DFT results

r2SCAN meta-GGA predicts that tetragonal KLiS (No. 129) has an ab-plane hole mass of 1.1 m₀ and a m*h,∥c of 25 m₀. r2SCAN meta-GGA predicts that Ba2Cu2PuS5 (C2/m) has a hole effective mass along the b axis of 0.75 m₀, an a-axis hole mass mh,a of 1.9 m₀ and an out-of-plane hole effective mass (⊥ ab) of 4.6 m₀.